Ni4GeS4Se (R3m)
functional: GGA-PBEsol
density of states within about 0.2 eV of the Fermi level: 0.606 states/eV per atom

Ti3SSe5 (Cm)
functional: r2SCAN+D3(BJ)
density of states within about 0.2 eV of the Fermi level: 0.200 states/eV per atom